Simulation summary

Calculations on CuPtRh2 in I-4m2 with DFT-r2SCAN yield a formation energy from the elements of -0.1 eV atom⁻¹.

Calculations on Pt2Rh3Y8 in Cmmm with DFT-r2SCAN yield a formation energy from the elements of -0.8 eV atom⁻¹.

Calculations on Eu6TaO12 in R-3 with DFT-r2SCAN yield a formation energy from the elements of -3.1 eV atom⁻¹.

Calculations on AuNa2F6 in P2_1/c with DFT-r2SCAN yield a formation energy from the elements of -2.0 eV atom⁻¹.

With DFT-r2SCAN, we obtain for TiMgSc2C in P4/mmm a formation energy from the elements of -0.4 eV atom⁻¹.

In the lab, S (monoclinic, P21/c) shows a formation enthalpy of 0.3 kJ/mol, or 0.00311 eV/atom (relative to orthorhombic S). Calculations on rhombic S with r²SCAN+rVV10 yield a formation energy from the elements of 0.0 eV atom⁻¹.

With r²SCAN+U, we obtain for MgCuF4 in I4/mcm a formation energy from the elements of -2.8 eV atom⁻¹.

Calculations on Al6Y2Ca in P6/mmm with DFT-r2SCAN yield a formation energy from the elements of -0.4 eV atom⁻¹.

Calculations on PtRh6Ba3B2 in R-3m with DFT-r2SCAN yield a formation energy from the elements of -0.5 eV atom⁻¹.

Calculations on OsCa3N3 in P6_3/m with DFT-r2SCAN yield a formation energy from the elements of -0.8 eV atom⁻¹.

Calculations on RbCl3 in Pnma with r²SCAN+rVV10 yield a formation energy from the elements of -1.3 eV atom⁻¹.

Calculations on AlNaRbF6 in P312 with DFT-r2SCAN yield a formation energy from the elements of -3.0 eV atom⁻¹.

With DFT-r2SCAN, we obtain for NbIrSi in P21/m a formation energy from the elements of -0.9 eV atom⁻¹.

Calculations on ZnLuCsS3 in Cmcm with r²SCAN+rVV10 yield a formation energy from the elements of -1.8 eV atom⁻¹.

Calculations on CoNiBi2O6 in P2_1/c with r²SCAN+U yield a formation energy from the elements of -1.2 eV atom⁻¹.

With r²SCAN+rVV10, we obtain for C16H23NO8 in P1 a formation energy from the elements of -0.3 eV atom⁻¹.

With DFT-r2SCAN, we obtain for Ac3Cu2CmO8 in P4mm a formation energy from the elements of -2.8 eV atom⁻¹.

With DFT-r2SCAN, we obtain for SnRh4La2As3 in P-4m2 a formation energy from the elements of -1.0 eV atom⁻¹.

Calculations on NiRb4As2 in R-3m with r²SCAN+rVV10 yield a formation energy from the elements of -0.4 eV atom⁻¹.

With DFT-r2SCAN, we obtain for In3Ca2Si2 in C2/m a formation energy from the elements of -0.4 eV atom⁻¹.

Calculations on C18H16N2O4 in P-1 with r²SCAN+rVV10 yield a formation energy from the elements of -0.2 eV atom⁻¹.

Calculations on GaCeRbSe4 in P2_1/m with r²SCAN+rVV10 yield a formation energy from the elements of -1.4 eV atom⁻¹.

With DFT-r2SCAN, we obtain for Mo3GaS6 in Imm2 a formation energy from the elements of -0.9 eV atom⁻¹.

Calculations on Y4NS3 in Cmmm with DFT-r2SCAN yield a formation energy from the elements of -2.1 eV atom⁻¹.

Calculations on BiIn4Te2 in I4_1/amd with r²SCAN+rVV10 yield a formation energy from the elements of -0.1 eV atom⁻¹.

Calculations on Ga5Mg6N in R-3c with DFT-r2SCAN yield a formation energy from the elements of -0.3 eV atom⁻¹.

Calculations on MoK2Br6 in I4/m with r²SCAN+U+rVV10 yield a formation energy from the elements of -1.3 eV atom⁻¹.

With DFT-r2SCAN, we obtain for Rh3NdSi2 in P6/mmm a formation energy from the elements of -1.1 eV atom⁻¹.

Calculations on ZrCuAgS3 in Cmcm with DFT-r2SCAN yield a formation energy from the elements of -1.0 eV atom⁻¹.

With DFT-r2SCAN, we obtain for ordered YSe0.25S0.75 in P6_3/mmc a formation energy from the elements of -2.2 eV atom⁻¹.

With r²SCAN+U+rVV10, we obtain for VO(HPO4)·2H2O in P2_1/c a formation energy from the elements of -1.7 eV atom⁻¹.

With r²SCAN+rVV10, we obtain for PaGaKCl6 in P-31c a formation energy from the elements of -2.0 eV atom⁻¹.